Computed values

- carbon vacancy close to the interface between a SiO2 overlayer and 4H-SiC(1-100), site coordinated to 4 Si in the 4H-SiC layer, at a distance of 1.2 Å from interface 2: hybrid DFT (HSE06) (remark: one site in one model; shallow levels aren't counted; the carrier is trapped on other atoms nearby; involves a charge that breaks a bond of the interface's own) stable charge with the Fermi level at the VBM of 4H-SiC 2 e, stable charge with the Fermi level at the CBM of 4H-SiC -2 e